## AuCuS [Cmcm], on the lattice of AgCuS
HSE06 results
calculated band gap E_g: 0.72 eV

## AgGaCl3Br [P1], +1% uniaxial strain along [100]
PBEsol results
calculated band gap E_g: 3.00 eV

## MgPbP2O8 [C2/m]
r2SCAN results
remark: without LO-TO splitting
highest-frequency Γ mode without LO–TO splitting: 1237 cm-1

## Cs2AuBr [R-3m]
PBEsol results
modulus of rigidity (Hill average): 5.12 GPa
Young's modulus (Voigt–Reuss–Hill average): 13.33 GPa
elastic constant C11: 17.63 GPa
elastic constant C12: 6.15 GPa
elastic constant C13: 9.46 GPa

## ScZrN [P-6m2], +1.5% biaxial strain in the (11-20) plane
r2SCAN results
remark: without LO-TO splitting
highest-frequency Γ mode without LO–TO splitting: 529 cm-1

## Gd3GaO [Pm-3m], -3.6% uniaxial strain along [001]
r2SCAN results
remark: not the ground state
electronic density of states near the Fermi level (within about 0.2 eV): 0.530 states/eV per atom
spin polarization around the Fermi energy: 22.19 %
largest atomic spin magnetic moment: 7.124 μ_B
total energy per atom referenced to zero strain: 10.57 meV atom⁻¹
applied uniaxial stress (σ > 0 for tension): -4.650 GPa

## TiGeO4 [I-4m2]
RPA@r2SCAN results
ΔH_mix relative to TiO2 (I41/amd) and GeO2 (I41/amd): 23.74 meV atom⁻¹

## PdGeS4 [P-1]
HSE06+D3(BJ) results
highest zone-center phonon frequency of the computed cell: 383.3 cm-1

## ordered Cd0.8Zn0.2S0.2Te0.8 [R3m], -1% biaxial strain in the (11-20) plane
HSE06 results
calculated E_g^dir: 1.174 eV
total energy per atom referenced to zero strain: 1.512 meV atom⁻¹
mean in-plane stress σ_∥ (positive = tensile): -0.758 GPa

## ordered Ba0.5Ca0.5Cu2Si2N [Cmmm]
r2SCAN results
electronic density of states near the Fermi level (within about 0.4 eV): 0.285 states/eV per atom
highest zone-center phonon frequency of the computed cell: 970.5 cm-1

## Pd3Ni3Ge2Si [P-62m]
SG4 results
atomic volume: 12.9 Å³ per atom

## Hf2Ir [P4/mmm]
MS0 results
ΔE_f: -0.63 eV atom⁻¹

## La7Zn [Fm-3m]
LAK results
calculated band gap E_g: 0.00 eV

## ordered Mg0.75Hg0.25Se [P-43m]
GLLB-SC results
CBM effective mass: 0.18 m0

## Cu2ScInS3Te [P1]
PBEsol results
bulk elastic modulus: 55 GPa

## BaMgZnGa2 [I-4m2], +1% uniaxial strain along [110]
r2SCAN+D3(BJ) results
atomic volume: 23.3 Å³ per atom

## ordered Al0.5In0.5P0.25As0.25Sb0.5 [Fmm2], +2% uniaxial strain along [100]
HSE06 results
atomic volume: 28.2 Å³ per atom

## InGa3PAs3 [Pmm2]
r2SCAN results
atomic volume: 23.4 Å³ per atom

## ordered ZnS0.4Te0.6 [R3m]
PBEsol results
atomic volume: 24.3 Å³ per atom

## SnV3CGe3 [P3m1], on the lattice of SnSi3CGe3
AM05 results
total magnetic moment per atom: 0.28 μB per atom

## Nb4Rh [R-3m]
r2SCAN+SOC results
electronic density of states near the Fermi level (within about 0.2 eV): 0.796 states/eV per atom

## Y2Se3 [C2/m], +3% biaxial strain in the (001) plane
PET-OMat-S (machine-learned potential) results
lowest Γ-point phonon frequency excluding acoustic modes (imaginary reported as negative): 65.23 cm-1

## SrMgCu2Ge2 [P-3m1]
PET-OMAD-S (machine-learned potential) results
modulus of rigidity (Hill average): 42.96 GPa
Young's modulus (Voigt–Reuss–Hill average): 106.0 GPa
elastic constant C11: 153.6 GPa
elastic constant C12: 45.32 GPa
elastic constant C13: 28.28 GPa
elastic constant C33: 102.4 GPa

## CaPdGa6 [P4/mmm]
HSE06 results
lowest Γ-point phonon frequency excluding acoustic modes (imaginary reported as negative): 49.05 cm-1

## V4SiTe8 [F-43m]
PET-OMat-S (machine-learned potential) results
lowest Γ-point phonon frequency excluding acoustic modes (imaginary reported as negative): 61.07 cm-1

## ordered Ga0.8Al0.2As0.4Sb0.6 [Imm2]
PBEsol results
modulus of rigidity (Hill average): 34.25 GPa
Young's modulus (Voigt–Reuss–Hill average): 85.78 GPa
Poisson's ratio (Voigt–Reuss–Hill average): 0.252
Vickers hardness H_V from an empirical formula: 5.172 GPa
longitudinal acoustic velocity (polycrystalline average): 4.452 km/s
isotropic aggregate V_S: 2.563 km/s

## RbCN [Pmmn], on the lattice of KCN
DD-PBE0 results
calculated band gap E_g: 9.32 eV

## Te2Se [Cmcm]
r2SCAN+D3(BJ) results
electronic density of states near the Fermi level (within about 0.2 eV): 0.630 states/eV per atom

## CdMg2S2Se [R3m], at 8 GPa
GW (G₀W₀@r2SCAN) results
calculated band gap E_g: 3.29 eV

## GeSb2Se4 [R-3m], -2.25% uniaxial strain along [0001]
r2SCAN+rVV10 results
remark: doubtful: the gap is so narrow that the bands may be crossed or inverted
calculated band gap E_g: 0.14 eV

## Ag2CaSiTe4 [I-42m]
r2SCAN results
crystallographic density D_x: 4.987 g/cc
⟨d_NN⟩: 2.666 Å
lattice parameter a: 6.769 Å
length of lattice vector c: 11.54 Å
avg. NN distance at the Ca site (4 neighbors): 3.117 Å

## ordered Cd0.5Zn0.5Te [P-4m2]
evGW0@PBEsol results
calculated band gap E_g: 1.65 eV